| formula | space group | method | atomic volume [Å3/atom] |
|---|---|---|---|
| SrBaCaNSb | Pmmm, orthorhombic | PET-OMat-S (machine-learned potential) | 28.9 |
| Ba6Au3SbAs2 | Immm, orthorhombic | optB88-vdW | 33.8 |
| ReAl12 | Im-3 | PBEsol | 16.1 |
| LuO2 | C2/m, monoclinic | HSE06 | 12.2 |